DFT results

Compound & Symmetry & System & Method & Remark & Result \\
\hline
chalcopyrite silver indium ditelluride & - & +2.25% uniaxial strain along [110] & PBEsol+D3(BJ) & - & strain energy 1.961 meV per atom; uniaxial tensile stress (negative in compression) 0.878 GPa \\
CsK2TlCl4 (cesium potassium thallium chloride) & P2/m & +2.4% biaxial strain in the (001) plane, other dimensions held & DFT-PBEsol & - & strain energy 4.378 meV per atom; mean biaxial stress (tension positive) 0.834 GPa \\
double perovskite NaLa2TaO6 & - & +3% uniaxial strain along [100], other dimensions held & PET-MAD-S 1.6 (machine-learned potential) & - & strain energy 7.138 meV per atom; uniaxial tensile stress (negative in compression) 5.475 GPa \\
Rh2O3(II)-type gallium sesquioxide & - & -2% uniaxial strain along [001] & r²SCAN+rVV10 & - & strain energy 3.799 meV per atom; uniaxial tensile stress (negative in compression) -6.590 GPa \\
Mo3S3Se2Te & Cm & -0.75% biaxial strain in the (001) plane & r²SCAN+D3(BJ) & - & strain energy 1.645 meV per atom; mean biaxial stress (tension positive) -1.776 GPa \\
CdHg5Te6 (cadmium mercury telluride) & P3m1 & +0.8% uniaxial strain along [0001] & DFT-r2SCAN & - & strain energy 0.361 meV per atom; uniaxial tensile stress (negative in compression) 0.414 GPa \\
Sn5GeSi4C2 & Cm & -2% biaxial strain in the (001) plane & DFT-r2SCAN & - & strain energy 11.08 meV per atom; mean biaxial stress (tension positive) -4.201 GPa \\
Cs4RbCuO2Te & P4/mmm & +1.12% shear strain between [110] and [001] & SevenNet-0 (machine-learned potential) & - & strain energy 0.032 meV per atom; τ 0.026 GPa \\
Sn2GeSi5 & P3m1 & +1.6% biaxial strain in the (0001) plane & DFT-PBEsol & - & strain energy 5.947 meV per atom; mean biaxial stress (tension positive) 2.489 GPa \\
monoclinic Ba2BiTaO6 & - & +1% uniaxial strain along [001] & DFT-r2SCAN & - & strain energy 0.829 meV per atom; uniaxial tensile stress (negative in compression) 1.690 GPa \\
ottemannite ditin trisulfide & Pnma & -0.5% biaxial strain in the (001) plane & rVV10 & - & strain energy 0.236 meV per atom; mean biaxial stress (tension positive) -0.312 GPa \\
magnesium carbonate & P321 & +1% uniaxial strain along [0001] & PET-MAD-S 1.6 (machine-learned potential) & - & strain energy 0.428 meV per atom; uniaxial tensile stress (negative in compression) 1.459 GPa \\
dicalcium germanide & Fm-3m & +1.5% biaxial strain in the (001) plane & DFT-PBEsol & - & strain energy 3.796 meV per atom; mean biaxial stress (tension positive) 1.336 GPa \\
corundum-type In2O3 & R-3c & -0.75% biaxial strain in the (11-20) plane & DFT-r2SCAN & - & strain energy 1.157 meV per atom; mean biaxial stress (tension positive) -1.954 GPa \\
hexagonal-diamond Ge & P63/mmc & +2.4% biaxial strain in the (11-20) plane, other dimensions held & GFN1-xTB (tight binding) & - & strain energy 13.28 meV per atom; mean biaxial stress (tension positive) 3.416 GPa \\
Ga2AlSb3 (gallium aluminum antimonide) & I-4m2 & +3.6% uniaxial strain along [100] & DFT-PBEsol & - & strain energy 8.511 meV per atom; uniaxial tensile stress (negative in compression) 2.612 GPa \\
Al3GaO6 & Pc & +1% uniaxial strain along [010] & PET-OMat-S (machine-learned potential) & - & strain energy 0.936 meV per atom; uniaxial tensile stress (negative in compression) 3.341 GPa \\
BaSrCa2P2O & I4mm & +0.5% uniaxial strain along [001] & MACE-MPA-0 (machine-learned potential) & - & strain energy 0.177 meV per atom; uniaxial tensile stress (negative in compression) 0.454 GPa \\
RhPt2Zn intermetallic & Cmmm & -1.5% biaxial strain in the (001) plane & HSEsol & doubtful & strain energy 7.559 meV per atom \\
zirconium titanate & C2 & +3% biaxial strain in the (001) plane & rigid-ion Morse (force field) & doubtful & strain energy 27.50 meV per atom; mean biaxial stress (tension positive) 10.95 GPa \\
AgCd2AlTe4 & I-42m & -1.5% biaxial strain in the (001) plane & DFT (LDA) & - & strain energy 2.275 meV per atom; mean biaxial stress (tension positive) -0.768 GPa \\
BN & F-43m & -2.4% uniaxial strain along [001] & optB88-vdW & - & strain energy 8.028 meV per atom; uniaxial tensile stress (negative in compression) -17.38 GPa \\
ZrS3 & P21/m & -1% uniaxial strain along [100] & GFN1-xTB (tight binding) & doubtful: it relaxed to a cell whose proportions differ from the given one's by over 8% & strain energy 0.637 meV per atom; uniaxial tensile stress (negative in compression) -1.113 GPa \\
B2 nickel monoaluminide & Pm-3m & +6.75% shear strain between [001] and [110] & PET-OMAD-S (machine-learned potential) & - & strain energy 19.05 meV per atom; τ 7.780 GPa \\